First-principles data

formula & space group & case & theory & remark & result \\
\hline
barium copper gold oxide Ba$_2$CuAuO$_4$ & P4/mmm & neutral native Cu interstitial, 32-site supercell & GGA-PBEsol & doubtful & net μ$_{spin}$ per cell 0.000 μB \\
CdZn2O3 & I-4m2 & Fe substituting for Zn, 1 in 10 & r²SCAN & doubtful: the moment doesn't fit the electron count, so bands are partly filled on this k-mesh & net μ$_{spin}$ per cell 4.889 μB; largest local magnetic moment (spin contribution) 3.825 μB \\
MnCoLaSr$_2$O$_7$ & I4mm & neutral vacancy on the O sublattice (next to 1 Co), 48-site supercell & GGA-PBEsol & doubtful & net μ$_{spin}$ per cell 18.24 μB \\
FePtPd2Ni12 & Pmm2 & neutral Ni vacancy (site 5 of 8), 32-atom cell & optPBE-vdW & doubtful & net μ$_{spin}$ per cell 22.3 μB \\
cadmium mercury zinc sulfide Cd$_3$HgZn$_3$S$_7$ & R3m & neutral vacancy on the Cd sublattice (site 2 of 3), 42-site supercell & r2SCAN+D3(BJ) & doubtful: the moment doesn't fit the electron count, so bands are partly filled on this k-mesh & net μ$_{spin}$ per cell 1 μB; largest local magnetic moment (spin contribution) 0.231 μB \\
CuKCs$_4$O$_2$Se & P4/mmm & neutral Cu on the Se site, 36-site supercell & r2SCAN+D3(BJ) & doubtful & net μ$_{spin}$ per cell 0.499 μB; largest local magnetic moment (spin contribution) 0.058 μB \\
potassium uranate (K$_2$UO$_4$) & I4/mmm & Pu dopant on a U site, substitution level 1/5 & PBEsol+U & - & net μ$_{spin}$ per cell 2 μB; largest local magnetic moment (spin contribution) 1.937 μB \\
ordered Cd$_{0.75}$Zn$_{0.25}$S & P3m1 & Mn dopant on a Zn site (site 1 of 2), substitution level 1/6 & r2SCAN+rVV10 & - & net μ$_{spin}$ per cell 5 μB; largest local magnetic moment (spin contribution) 4.410 μB \\
NaHCN2 & Pbcm & neutral N vacancy (3-fold site), 40-atom cell & LDA & - & net μ$_{spin}$ per cell 1 μB; largest local magnetic moment (spin contribution) 0.416 μB \\
Cs2AuBi & Cmcm & Te substituting for Bi, 1 in 8 & r²SCAN & doubtful: the moment doesn't fit the electron count, so bands are partly filled on this k-mesh & net μ$_{spin}$ per cell 0.734 μB; largest local magnetic moment (spin contribution) 0.075 μB \\
perovskite potassium nickel trifluoride & - & neutral vacancy on the Ni sublattice, 40-site supercell & r²SCAN & - & net μ$_{spin}$ per cell 0.001 μB; largest local magnetic moment (spin contribution) 1.711 μB \\
C54 Al$_2$Ru & - & Co dopant on an Al site, substitution level 1/16 & HSEsol & doubtful: the moment doesn't fit the electron count, so bands are partly filled on this k-mesh & net μ$_{spin}$ per cell 2.25 μB; largest local magnetic moment (spin contribution) 2.283 μB \\
cesium rubidium gallium fluoride Cs$_2$RbGaF$_6$ & Fm$\bar{3}$m & neutral vacancy on the Rb sublattice, 40-site supercell & r2SCAN+D3(BJ) & - & net μ$_{spin}$ per cell 1 μB; largest local magnetic moment (spin contribution) 0.065 μB \\
strontium magnesium silicide SrMgSi & Pnma & Sc dopant on a Sr site, substitution level 1/16 & vdW-DF2 & doubtful & net μ$_{spin}$ per cell 0.494 μB; largest local magnetic moment (spin contribution) 0.094 μB \\
cesium iron oxide Cs$_4$Fe$_2$O$_5$ & C2/c & Zn dopant on a Fe site, substitution level 1/8 & r²SCAN & not the ground state & net μ$_{spin}$ per cell 34 μB; largest local magnetic moment (spin contribution) 3.730 μB \\
Sn$_3$HfS$_5$Se$_3$ & Pm & Bi dopant on a Sn site (site 2 of 3), substitution level 1/9 & vdW-DF-C09 & doubtful & net μ$_{spin}$ per cell 0.000 μB; largest local magnetic moment (spin contribution) 0.000 μB \\
strontium orthostannate (Sr$_2$SnO$_4$) & P4$_2$/ncm & As dopant on a Sn site, substitution level 1/4 & GGA-PBEsol & doubtful & net μ$_{spin}$ per cell 0.109 μB; largest local magnetic moment (spin contribution) 0.021 μB \\
Al$_6$C$_3$N$_2$ & R$\bar{3}$m & Ir dopant on an Al site (next to 1 N), substitution level 1/24 & GGA-PBEsol & doubtful & net μ$_{spin}$ per cell 0.230 μB; largest local magnetic moment (spin contribution) 0.064 μB \\
sodalite-type Mg$_4$P$_6$N$_{12}$S & - & Ag dopant on a Mg site, 12.5% Ag substitution & v2-sregTM & - & net μ$_{spin}$ per cell 1.004 μB; largest local magnetic moment (spin contribution) 0.280 μB \\
CdGa5Al5O16 & Cm & neutral Ga vacancy (site 1 of 4), 27-atom cell & r2SCAN+D4 & - & net μ$_{spin}$ per cell 3 μB; largest local magnetic moment (spin contribution) 0.585 μB \\
manganese dioxide (MnO$_2$) & Fd$\bar{3}$m & Sb dopant on a Mn site, substitution level 1/8 & PBEsol+U & not the ground state & net μ$_{spin}$ per cell 22 μB; largest local magnetic moment (spin contribution) 3.317 μB \\
MnBaCO$_3$F$_2$ & P6$_3$/m & Cl dopant on an O site, substitution level 1/18 & BLYP & - & net μ$_{spin}$ per cell 29 μB; largest local magnetic moment (spin contribution) 4.570 μB \\
Ba2LaTaO6 & R-3 & neutral La-on-Ba antisite, 30-atom cell & LDA & doubtful & net μ$_{spin}$ per cell 0.000 μB; largest local magnetic moment (spin contribution) 0.000 μB \\
h-BN & P63/mmc & Co substituting for B, 1 in 24 & N12 & - & net μ$_{spin}$ per cell 2 μB; largest local magnetic moment (spin contribution) 1.398 μB \\